Computed values

wurtzite AlN (P63mc), Os on Al's site, net spin 2 μB at charge +3 and 1 μB at charge +2 | DD-r²SCAN (remark: such values missed their lab check) | PL FWHM (0 K, electron capture, initial charge +3) 0.47 eV
monoclinic HfO2 (P21/c), vacancy of O next to interstitial H, on the O site with 3 Hf neighbours at a mean 2.08 Å, net spin 1 μB at charge +2 and 0 μB at charge +1, in a metastable form at charge +1 | DD-r²SCAN (remark: one charge is never the lowest (negative U); the pair isn't bound at some charges; such values missed their lab check) | PL FWHM (0 K, electron capture, initial charge +2) 0.47 eV
4H-SiC (P63mc), Cl on C's site next to interstitial F, on the hexagonal site of C, net spin 0 μB at charge 0 and 1 μB at charge -1, in a metastable form at charge 0 | HSE06 (remark: a lower electronic state was found; such values missed their lab check) | spectral width of the emission at T = 0 K (h⁺ capture, initial q = -1) 0.37 eV